DFT results

At the SevenNet-0+D3(BJ) (machine-learned potential) level, orthorhombic GaAlAsSb (Pmm2) (-1% (001) biaxial strain) shows a strain energy E_s of 1.051 meV/atom and an avg. in-plane stress (+ = tension) of -0.666 GPa. According to DFT (r2SCAN), trigonal CdHgTe2 (P3m1) (uniaxial [11-20] strain of -3%, laterally clamped) has a strain energy E_s of 6.479 meV/atom and a longitudinal stress in uniaxial tension (+) or compression (−) of -1.886 GPa. At the PET-OMAD-S+D3(BJ) (machine-learned potential) level, monoclinic Li2GeS3 (Cc) (strained +3.38% in shear between [001] and [010]) shows a strain energy E_s of 1.510 meV/atom and a tangential stress of 0.765 GPa. At the DFT-PBEsol level, monoclinic ZrGe3Si2N8 (C2) (-1.5% (001) biaxial strain) shows a strain energy E_s of 5.849 meV/atom and an avg. in-plane stress (+ = tension) of -5.595 GPa. At the PET-MAD-S 1.6 (machine-learned potential) level, orthorhombic PbSiGe2 (Pmm2) (-0.8% uniaxial deformation along [100]) shows a strain energy E_s of 0.407 meV/atom and a longitudinal stress in uniaxial tension (+) or compression (−) of -0.615 GPa. At the rigid-ion Morse (force field) level, TiSiO4 (C2) (+2% biaxial strain in the (001) plane) shows a strain energy E_s of 9.686 meV/atom and an avg. in-plane stress (+ = tension) of 3.821 GPa. According to rigid-ion Morse (force field), orthorhombic BaTiO3 (-1% (001) biaxial strain) (remark: doubtful) has a strain energy E_s of 2.833 meV/atom and an avg. in-plane stress (+ = tension) of -3.615 GPa. According to rev-vdW-DF2, tetragonal SnSiTe (P4/nmm) (+1.6% (001) biaxial strain) (remark: doubtful) has a strain energy E_s of 4.286 meV/atom.